(111) surface of iridium with 25% of its fcc hollows occupied by oxygen in a 2×2 superstructure, Co atom (bonded to 5 C and Co) of intact adsorbed dicobalt hexacarbonyl tert-butylacetylene, at a coverage of 0.98/nm²
functional: r2SCAN+rVV10
remark: at best metastable, as a reacted form is lower
distance from Co to its nearest bonded C neighbour: 1.77 Å
longest Co–C bond: 2.04 Å
interatomic distance between bonded Co atoms: 2.45 Å
vertical distance above the highest heavy atom of the adsorbate-free surface: 2.5 Å

bare Si(100), with buckled dimers (p(2×2)), Co atom (bonded to 6 C, and to Si of the surface) of intact adsorbed CoCp(CO)2, coverage 0.85 per nm²
functional: r2SCAN+rVV10
remark: partly dissociated, with a bond stretched by over 18%
distance from Co to its nearest bonded C neighbour: 1.75 Å
longest Co–C bond: 2.08 Å
Co–Si(surf) bond length: 2.32 Å
vertical distance above the highest heavy atom of the adsorbate-free surface: 2.1 Å